Computed values

- PrAu2Al3 (P6/mmm): DFT (r2SCAN) calculated density 8.81 g/cm³, formation energy ΔEcp relative to the most competing phases 44 meV atom⁻¹, DOS at the Fermi level 0.27 per eV per atom
- SrNi2Si (R-3m, rhombohedral): DFT (r2SCAN) calculated density 5.29 g/cm³, formation energy ΔEcp relative to the most competing phases 12 meV atom⁻¹, atomization energy per atom 4.44 eV per atom, DOS at the Fermi level 0.55 per eV per atom
- Cr2BeSiB2 (Amm2, orthorhombic): DFT (r2SCAN) calculated density 5.16 g/cm³, formation energy ΔEcp relative to the most competing phases -33 meV atom⁻¹, atomization energy per atom 4.97 eV per atom, DOS at the Fermi level 0.27 per eV per atom
- ThFe2P2 (P3221): DFT (r2SCAN) calculated density 8.51 g/cm³, formation energy ΔEcp relative to the most competing phases 96 meV atom⁻¹, atomization energy per atom 5.21 eV per atom, DOS at the Fermi level 0.00 per eV per atom
- Li2AlC (R3m, rhombohedral): DFT (r2SCAN) calculated density 1.38 g/cm³, formation energy ΔEcp relative to the most competing phases 225 meV atom⁻¹, atomization energy per atom 3.55 eV per atom, DOS at the Fermi level 0.15 per eV per atom
- TbSb (P6_3/mmc, hexagonal), spin polarization neglected: r²SCAN+rVV10 calculated density 7.75 g/cm³, DOS at the Fermi level 0.125 per eV per atom
- InCl (Fm-3m, cubic): optB86b-vdW calculated density 3.90 g/cm³, formation energy ΔEcp relative to the most competing phases 51 meV atom⁻¹; vs expt.: InCl (P213): density = 4.19 g/cm³ (yellow form)
- PdAgAu (Cmmm, orthorhombic): DFT (r2SCAN) calculated density 13.80 g/cm³, formation energy ΔEcp relative to the most competing phases -3 meV atom⁻¹, atomization energy per atom 3.57 eV per atom, DOS at the Fermi level 0.31 per eV per atom
- Ga4V2O11 (R32, rhombohedral): r²SCAN+D4 calculated density 4.76 g/cm³
- Ac2HPO2 (Imm2, orthorhombic): r²SCAN+D4 calculated density 7.55 g/cm³, formation energy ΔEcp relative to the most competing phases 10 meV atom⁻¹
- TaS3 (P2_1/m, monoclinic): vdW-DF3-opt2 calculated density 6.42 g/cm³, formation energy ΔEcp relative to the most competing phases 33 meV atom⁻¹, DOS at the Fermi level 0.24 per eV per atom; vs expt.: TaS3 (monoclinic, P21/m): density = 6.2 g/cm³ (X-ray diffraction)
- NbTe3 (Cmcm, orthorhombic): vdW-DF3-opt2 calculated density 7.52 g/cm³, formation energy ΔEcp relative to the most competing phases 0 meV atom⁻¹, DOS at the Fermi level 0.48 per eV per atom